Computed values

Compound & Space group & Theory & Remark & Mixing enthalpy with respect to Pm-3m Ru3HgC and Pm-3m Ru3HgB [meV per atom] \\
\hline
Ru9Hg3BC2 & P-3m1 & MS2 & doubtful: it includes the strain energy of another functional's geometry & -0.760 \\